Computed values

According to r²SCAN, B-type Dy₂O₃(401) has a surface energy σ of 1.10 J/m^2.
According to r²SCAN, YAlC(101) in Cmcm has a surface energy σ of 0.97 J/m^2.